HSE predicts that Zr3AlCN (No. 164) has a calculated band-gap energy of 0.0 eV.

EAM (force field) gives Au (uniaxial strain ε = -0.75% along [111]) an E_strain of 0.369 meV atom⁻¹ and a uniaxial stress (tension positive) of -0.926 GPa.

r²SCAN gives Ba2Ni2SnSbGe4 (No. 38) (remark: without LO-TO splitting) an ω_max(Γ) of 193 cm-1.

SCAN+rVV10 gives GaAuO3 (No. 65) a mh* (harmonic average over directions) of 1.852 m_e.

GGA-PBEsol predicts that Ca2InO3F (No. 129) has a formation energy per atom of -2.5 eV atom⁻¹.

MACE-MPA-0 (machine-learned potential) gives Cu3Zn5 (No. 65) a bulk modulus B of 95 GPa.

HSEsol predicts that FeCo3Al2 (No. 123) has a net magnetic moment μ of 0.9 μB per atom.

EV93 predicts that KAuC2 (No. 123) has a calculated band-gap energy of 2.2 eV.

HSE predicts that Ti3NbCN3 (No. 99) has a calculated band-gap energy of 0.0 eV.

rSCAN predicts that Ga2AlNP2 (No. 119) ((001) biaxial strain, ε = -1.2%) has a calculated band-gap energy of 0.9 eV.

GGA-PBEsol predicts that KSc2NbO6 (R3) (remark: doubtful) has a mh* (harmonic average over directions) of 1.900 m_e.

HISS gives Cr2Ir (No. 63) (+1.12% shear, axes [100] and [010]) (remark: doubtful: the cell isn't fully relaxed) a DOS near EF (about ±0.2 eV) of 0.465 states/eV per atom, an E_strain of 0.090 meV atom⁻¹ and a σ_shear of 1.531 GPa.